Computed values

1. Σ29 (423)[11-2] symmetric tilt grain boundary in L12 Al3Sc: r2SCAN minimum Al-Al distance 2.59 Å, minimum Al-Sc distance 2.70 Å, minimum Sc-Sc distance 3.61 Å
2. bare W(110), C atom (in C8H24N4Ta; bonded to 3 H and N; C-N 1.47 Å; one of 6 alike) of reacted Ta(NMe2)5 (split into C8H24N4Ta (on W) and C2H6N (on W)), coverage 0.88 per nm²: r²SCAN ΔSCF on r²SCAN+rVV10 geometries (remark: its lab check passed, but had no case like this; other products may be lower) Fermi-referenced C 1s XPS binding energy calibrated to a single measured peak 285.31 eV
3. clean (0001) surface of ruthenium, reaction Hf(MeCp)2Me(OMe) → C14H19HfO* + H* (by C-H scission; Hf(MeCp)2Me(OMe) = methoxo(methyl)bis(methylcyclopentadienyl)hafnium) at a full inhibitor layer of (dimethylamino)trimethylsilane (bound by SiMe3(NMe2) → SiC5H14N* + ½ H2; 1.9 per nm²), cell footprint 1.57 nm²: r²SCAN+rVV10 (remark: an unconfirmed saddle; the inhibitors move aside, over an unknown barrier) C–H distance between the reacting atoms in the transition state 1.53 Å, H–Ru distance between the reacting atoms in the transition state 1.64 Å, C–Ru distance between the reacting atoms in the transition state 2.06 Å
4. lithium–indium neutral-atom pair in isolation, lowest-energy state found, classical scattering from the repulsive branch, as a function of c.m. collision energy: scalar-relativistic CCSD(T) (remark: not checked against measurements) σ$_{m}$ at 100 eV 2.17 Å², σ$_{m}$ at 300 eV 1.12 Å², σ$_{m}$ at 1000 eV 0.472 Å², σ$_{m}$ at 3000 eV 0.189 Å²
5. hydroxylated monoclinic HfO2(-111), with 2.3 terminal OH and 2.3 bridging OH per nm², Si atom (bonded to 3 C and Cl) of intact adsorbed SiMe3Cl, coverage 0.76 per nm²: PBEsol ΔSCF on r²SCAN+rVV10 geometries (remark: not checked against measurements; at best metastable, as a reacted form is lower) Si 2p3/2 CLS (ref.: Si bonded to 3 C and 1 Cl in gas-phase TMSCl) -0.21 eV
6. atomic C overlayer on the Al-Rh co-terminated (110) face of RhAl, 1.01 nm² of surface per periodic cell: optB88-vdW//rev-vdW-DF2 (remark: not checked against measurements) average formation energy per adsorbate at a coverage of 1.0 nm⁻², relative to gas-phase CH$_{4}$ and H$_{2}$ 2.81 eV, average formation energy per adsorbate at a coverage of 4.0 nm⁻², relative to gas-phase CH$_{4}$ and H$_{2}$ 2.99 eV, average formation energy per adsorbate at a coverage of 5.9 nm⁻², relative to gas-phase CH$_{4}$ and H$_{2}$ 3.22 eV
7. bare Pnma-NiSi(010) (shortest cell edge along b), O atom (bonded to Ru, and to Ni of the surface) of intact adsorbed RuO4, adsorbed at an areal density of 0.89/nm²: r²SCAN ΔSCF on r²SCAN+rVV10 geometries (remark: its lab check passed, but had no case like this; the thin slab distorts; the surface is metastable, as it has a lower form; partly dissociated, with a bond stretched by over 18%; at best metastable, as a reacted form is lower) Fermi-referenced O 1s XPS binding energy calibrated to a single measured peak 528.99 eV
8. P-site-doped InP (F-43m) with 7.3×10²⁰ C atoms per cm³ (3.7% of that sublattice), periodic dopants (q = 0), undoped r2SCAN+rVV10 cell: r2SCAN (remark: not checked against measurements) spin-orbit-induced change in the band-filling energy E$_{v}$ − E$_{F}$ of the undoped host at equivalent rigid-band hole doping 0.027 eV